Computed values

At the DFT (r2SCAN) level, Ti5Si2C3 in R-3m shows an unscreened free-electron (Drude) plasma energy of 4.13 eV, a smallest eigenvalue of the unscreened plasma frequency tensor of 2.79 eV, a lowest volume plasmon energy Ep of 20.61 eV, a solar energy absorption of an opaque layer of 47 %, a fraction of daylight transmitted by a 10-nm-thick film of 24 % and a width of the hyperbolic frequency range of 0.00 eV.
At the DFT (r2SCAN) level, La₃Zn₂Ga₃ in Cmcm shows an unscreened free-electron (Drude) plasma energy of 1.60 eV, a smallest eigenvalue of the unscreened plasma frequency tensor of 1.40 eV, a lowest volume plasmon energy Ep of 12.69 eV, a solar energy absorption of an opaque layer of 42 %, a fraction of daylight transmitted by a 10-nm-thick film of 18 % and a width of the hyperbolic frequency range of 0.00 eV.
At the DFT (r2SCAN) level, MgZr₂Ga in P4/mmm shows an unscreened free-electron (Drude) plasma energy of 4.26 eV, a smallest eigenvalue of the unscreened plasma frequency tensor of 3.01 eV, a lowest volume plasmon energy Ep of 15.29 eV, a solar energy absorption of an opaque layer of 43 %, a fraction of daylight transmitted by a 10-nm-thick film of 27 % and a width of the hyperbolic frequency range of 0.00 eV.
According to DFT (r2SCAN), Cr₅Ir in Cmmm has an unscreened free-electron (Drude) plasma energy of 3.04 eV, a smallest eigenvalue of the unscreened plasma frequency tensor of 2.69 eV, a lowest volume plasmon energy Ep of 13.01 eV, a solar energy absorption of an opaque layer of 44 %, a fraction of daylight transmitted by a 10-nm-thick film of 20 % and a width of the hyperbolic frequency range of 0.00 eV.
According to DFT (r2SCAN), CaIn in Pm-3m has an unscreened free-electron (Drude) plasma energy of 6.39 eV, a lowest volume plasmon energy Ep of 10.61 eV, a Q_LSP (−ε′/ε″) at 633 nm of 1.0, a solar energy absorption of an opaque layer of 33 %, a fraction of daylight transmitted by a 10-nm-thick film of 39 % and a ⟨ε2^inter⟩ (800–2500 nm) of 12.
According to DFT (r2SCAN), ε-Fe₂N in P-31m has an unscreened free-electron (Drude) plasma energy of 2.71 eV, a lowest volume plasmon energy Ep of 12.00 eV, a solar energy absorption of an opaque layer of 46 %, a fraction of daylight transmitted by a 10-nm-thick film of 26 % and a ⟨ε2^inter⟩ (800–2500 nm) of 34.
At the DFT (r2SCAN) level, Cu₂AgAu₂Zn₂ in C2/m shows an unscreened free-electron (Drude) plasma energy of 7.62 eV, a smallest eigenvalue of the unscreened plasma frequency tensor of 6.71 eV, a Q_LSP (−ε′/ε″) at 633 nm of 3.0, a solar energy absorption of an opaque layer of 19 %, a fraction of daylight transmitted by a 10-nm-thick film of 43 % and a width of the hyperbolic frequency range of 0.00 eV.
At the DFT (r2SCAN) level, Ti₄Ru₅Ge in P4/mmm shows an unscreened free-electron (Drude) plasma energy of 3.42 eV, a smallest eigenvalue of the unscreened plasma frequency tensor of 0.97 eV, a lowest volume plasmon energy Ep of 11.41 eV, a solar energy absorption of an opaque layer of 44 %, a fraction of daylight transmitted by a 10-nm-thick film of 11 % and a width of the hyperbolic frequency range of 0.22 eV.
At the DFT (r2SCAN) level, GdCr₂Si₂ in I4/mmm shows an unscreened free-electron (Drude) plasma energy of 3.10 eV, a smallest eigenvalue of the unscreened plasma frequency tensor of 2.73 eV, a lowest volume plasmon energy Ep of 16.80 eV, a solar energy absorption of an opaque layer of 52 %, a fraction of daylight transmitted by a 10-nm-thick film of 24 % and a width of the hyperbolic frequency range of 0.00 eV.
At the DFT (r2SCAN) level, Sr2Au3Ge in Pmm2 shows an unscreened free-electron (Drude) plasma energy of 4.21 eV, a smallest eigenvalue of the unscreened plasma frequency tensor of 3.91 eV, a lowest volume plasmon energy Ep of 11.33 eV, a Q_LSP (−ε′/ε″) at 633 nm of 0.22, a solar energy absorption of an opaque layer of 44 % and a fraction of daylight transmitted by a 10-nm-thick film of 36 %.
At the DFT (r2SCAN) level, Ag₈AuF₆ in P-3 shows an unscreened free-electron (Drude) plasma energy of 2.75 eV, a smallest eigenvalue of the unscreened plasma frequency tensor of 0.38 eV, a solar energy absorption of an opaque layer of 67 %, a fraction of daylight transmitted by a 10-nm-thick film of 66 %, a width of the hyperbolic frequency range of 0.99 eV and a ⟨ε2^inter⟩ (800–2500 nm) of 2.9.
At the DFT (r2SCAN) level, KAgF₅ in C2/m shows an unscreened free-electron (Drude) plasma energy of 2.82 eV, a smallest eigenvalue of the unscreened plasma frequency tensor of 0.07 eV, a lowest volume plasmon energy Ep of 3.85 eV, a threshold photon energy ħω_ib for interband absorption of 13.17 eV, an energy width of the transparent range above the plasmon of 9.33 eV and a solar energy absorption of an opaque layer of 62 %.
According to DFT (r2SCAN), ordered W₀.₈₇₅Mo₀.₁₂₅ in R-3m has an unscreened free-electron (Drude) plasma energy of 7.15 eV, a lowest volume plasmon energy Ep of 10.40 eV, a solar energy absorption of an opaque layer of 38 %, a fraction of daylight transmitted by a 10-nm-thick film of 16 %, a width of the hyperbolic frequency range of 0.00 eV and a ⟨ε2^inter⟩ (800–2500 nm) of 21.
According to DFT (r2SCAN), Sc₂W₄Si₅ in Ibam has an unscreened free-electron (Drude) plasma energy of 2.55 eV, a smallest eigenvalue of the unscreened plasma frequency tensor of 1.93 eV, a lowest volume plasmon energy Ep of 20.65 eV, a solar energy absorption of an opaque layer of 49 %, a fraction of daylight transmitted by a 10-nm-thick film of 21 % and a width of the hyperbolic frequency range of 0.00 eV.
At the DFT (r2SCAN) level, NiPdZn₄ in C2/m shows an unscreened free-electron (Drude) plasma energy of 7.36 eV, a smallest eigenvalue of the unscreened plasma frequency tensor of 5.91 eV, a lowest volume plasmon energy Ep of 13.63 eV, a Q_LSP (−ε′/ε″) at 633 nm of 0.48, a solar energy absorption of an opaque layer of 30 % and a fraction of daylight transmitted by a 10-nm-thick film of 31 %.
According to DFT (r2SCAN), CrFe6Ge in Pm-3 has an unscreened free-electron (Drude) plasma energy of 3.96 eV, a lowest volume plasmon energy Ep of 19.22 eV, a Q_LSP (−ε′/ε″) at 633 nm of 0.20, a solar energy absorption of an opaque layer of 38 %, a fraction of daylight transmitted by a 10-nm-thick film of 17 % and a ⟨ε2^inter⟩ (800–2500 nm) of 44.